* clean α-Al2O3(0001), Al atom (in CH3Al; bonded to C, and to 3 O of the surface) of reacted AlMe3 (split into CH3Al (on O) and 2 × CH3 (on Al)), adsorbed at a surface density of 0.73 × 10¹⁴ per cm²: r²SCAN+rVV10 (remark: other products may be lower) bond length Al-C 1.92 Å, shortest bond length Al-O (to the surface) 1.81 Å, longest bond length Al-O (to the surface) 1.85 Å, height above the adsorbate-free surface's top heavy atom 1.0 Å
* bare Ge(100), with buckled dimers (p(2×2)), Al atom (in CH3AlCl; bonded to C and Cl, and to 2 Ge of the surface) of reacted AlMe2Cl (split into CH3AlCl (on Ge) and CH3 (on Ge)), coverage 0.78 per nm²: r²SCAN+rVV10 (remark: other products may be lower) bond length Al-C 1.95 Å, bond length Al-Cl 2.13 Å, shortest bond length Al-Ge (to the surface) 2.57 Å, longest bond length Al-Ge (to the surface) 2.67 Å, height above the adsorbate-free surface's top heavy atom 1.5 Å
* gaseous dichloro(methyl)aluminium (AlMeCl2), Al atom (bonded to C and 2 Cl), isolated molecule: r²SCAN+rVV10 bond length Al-C 1.92 Å, bond length Al-Cl 2.09 Å
* clean RuAl(110) slab, Al atom (in CH3AlCl; bonded to C and Cl, and to 2 Ru of the surface) of reacted AlMeCl2 (split into CH3AlCl (on Ru) and Cl (on Al and Ru)), adsorbed at a surface density of 1.00 × 10¹⁴ per cm²: r²SCAN+rVV10 (remark: other products may be lower) bond length Al-C 1.95 Å, bond length Al-Cl 2.26 Å, shortest bond length Al-Ru (to the surface) 2.44 Å, longest bond length Al-Ru (to the surface) 2.65 Å, height above the adsorbate-free surface's top heavy atom 2.1 Å